DFT results

r2SCAN on HSE06 geometries run on α-aluminum(III) oxide, Co(i) defect, charge +1, spin 1, about S6 symmetry, nucleus: O with 4 Al at 1.88 to 2.03 Å and 1 Co at 2.05 Å, 2.05 Å from the atom with the most spin, mean of 6 alike finished: ¹⁷O quadrupolar coupling constant CQ = 1.68 MHz, ∫(ρ↑ − ρ↓) dV over the atom's Voronoi cell = 0.034 electrons
HSE06 hybrid DFT run on monoclinic hafnium(IV) oxide, Nb(Hf) defect, charge 0, spin 1/2, about C1 symmetry, nucleus: O with 1 Nb at 2.00 Å and 2 Hf at 2.07 to 2.13 Å, 2.0 Å from the atom with the most spin (remark: the sign means little, as η is near 1) finished: ¹⁷O quadrupolar coupling constant CQ = 1.44 MHz, quadrupole asymmetry parameter = 0.98
r2SCAN on HSE06 geometries run on magnesium monoxide, Cr(Mg) defect, charge +1, spin 3/2, about Oh symmetry, nucleus: O with 1 Cr at 2.02 Å and 5 Mg at 2.12 to 2.21 Å, 2.02 Å from the atom with the most spin, mean of 6 alike finished: ¹⁷O quadrupolar coupling constant CQ = -2.27 MHz, ∫(ρ↑ − ρ↓) dV over the atom's Voronoi cell = 0.030 electrons
DD-PBE0 on HSE06 geometries run on h-boron nitride, O(N)–O(N) center, at the measured lattice, charge -1, spin 1/2, about C1 symmetry, nucleus: O with 2 B at 1.37 Å, part of the defect, 2.56 Å from the atom with the most spin (remark: the sign means little, as η is near 1) finished: ¹⁷O quadrupolar coupling constant CQ = -5.46 MHz
r2SCAN on HSE06 geometries run on zinc monoxide, Pd(Zn) defect, charge +1, spin 3/2, about C3v symmetry, nucleus: O with 4 Zn at 1.96 to 1.97 Å, 5.0 Å from the atom with the most spin, mean of 3 alike finished: ¹⁷O quadrupolar coupling constant CQ = -0.20 MHz, ∫(ρ↑ − ρ↓) dV over the atom's Voronoi cell = 0.009 electrons
HSE06 hybrid DFT run on alpha-quartz silicon(IV) oxide, Sn(Si)–Ge(Si) center, charge -1, spin 1/2, about C1 symmetry, nucleus: O with 1 Ge at 1.71 Å and 1 Sn at 2.08 Å, 2.08 Å from the atom with the most spin (remark: a lower, rearranged state exists; the sign means little, as η is near 1) finished: ¹⁷O quadrupolar coupling constant CQ = 5.84 MHz, quadrupole asymmetry parameter = 0.96
DD-PBE0 on HSE06 geometries run on rutile germanium(IV) oxide, Y(Ge) defect, charge +1, spin 1, about C2v symmetry, nucleus: O with 2 Ge at 1.82 Å and 1 Y at 2.11 Å, 2.88 Å from the atom with the most spin, mean of 2 alike (remark: the sign means little, as η is near 1) finished: ¹⁷O quadrupolar coupling constant CQ = -5.85 MHz
r2SCAN on HSE06 geometries run on ordered Hf0.5Zr0.5O2 (space group Pc, monoclinic), Ti(Hf)–La(Zr) center, polar orthorhombic phase, Hf and Zr in alternate (001) planes, charge -2, spin 1/2, about C1 symmetry, nucleus: O with 1 Hf at 2.08 Å, 2 Zr at 2.08 to 2.19 Å and 1 Ti at 2.48 Å, 2.48 Å from the atom with the most spin finished: ¹⁷O quadrupolar coupling constant CQ = -1.29 MHz, ∫(ρ↑ − ρ↓) dV over the atom's Voronoi cell = 0.009 electrons
r2SCAN on HSE06 geometries run on antiferrodistortive strontium titanium trioxide, Pt(Ti) defect, charge +1, spin 1/2, about C1 symmetry, nucleus: O with 1 Pt at 1.93 Å, 1 Ti at 2.07 Å and 3 Sr at 2.64 to 2.78 Å, 1.93 Å from the atom with the most spin (remark: some of the distortion may be the host's own) finished: ¹⁷O quadrupolar coupling constant CQ = -6.87 MHz, ∫(ρ↑ − ρ↓) dV over the atom's Voronoi cell = 0.136 electrons
r2SCAN on HSE06 geometries run on bixbyite In2O3 (space group Ia-3), interstitial N, charge +2, spin 1/2, about C1 symmetry, nucleus: O with 1 N at 1.34 Å and 2 In at 2.21 to 2.27 Å, 1.34 Å from the atom with the most spin finished: ¹⁷O quadrupolar coupling constant CQ = -10.8 MHz, ∫(ρ↑ − ρ↓) dV over the atom's Voronoi cell = 0.141 electrons
PBEsol on HSE06 geometries run on monoclinic zirconium(IV) oxide (space group P21/c, monoclinic), Ta(Zr)–Ca(Zr) center, charge -2, spin 1/2, about C1 symmetry, nucleus: O with 1 Zr at 1.98 Å, 1 Ta at 2.00 Å and 1 Ca at 2.35 Å, 2.0 Å from the atom with the most spin (remark: the sign means little, as η is near 1) finished: ¹⁷O quadrupolar coupling constant CQ = -1.42 MHz
r2SCAN on HSE06 geometries run on anatase titanium(IV) oxide (space group I41/amd, tetragonal), N(O)–F(O) center, charge +1, spin 1/2, about Cs symmetry, nucleus: O with 3 Ti at 1.92 to 2.00 Å, 3.05 Å from the atom with the most spin, mean of 2 alike (remark: this charge is never the stable one) finished: ¹⁷O quadrupolar coupling constant CQ = 1.03 MHz, ∫(ρ↑ − ρ↓) dV over the atom's Voronoi cell = 0.015 electrons
r2SCAN on HSE06 geometries run on β-gallium sesquioxide, Zn(Ga)–C(O) center, charge 0, spin 1/2, on the Ga site with 4 O at a mean 1.84 Å and the O site with 3 Ga at a mean 1.87 Å, about C1 symmetry, nucleus: O with 1 C at 1.46 Å and 2 Ga at 2.00 Å, 1.46 Å from the atom with the most spin finished: ¹⁷O quadrupolar coupling constant CQ = -7.00 MHz, ∫(ρ↑ − ρ↓) dV over the atom's Voronoi cell = 0.061 electrons
r2SCAN on HSE06 geometries run on HfSiO4 (space group I41/amd), La on Hf's site, charge 0, spin 1/2, about C1 symmetry, nucleus: O with 1 Si at 1.64 Å and 2 Hf at 2.12 to 2.27 Å, 2.7 Å from the atom with the most spin (remark: the defect's images may have set the spin's place) finished: ¹⁷O quadrupolar coupling constant CQ = 3.12 MHz, ∫(ρ↑ − ρ↓) dV over the atom's Voronoi cell = 0.013 electrons